First-principles data

DFT (r2SCAN) run on (211)-oriented La2InGe2 surface [P4/mbm, No. 127] finished: workfunction = 3.4 eV
DFT (r2SCAN) run on Cs2RbLaF6 [P21/c, No. 14] finished: computed smallest direct band-gap energy Eg,dir = 6.94 eV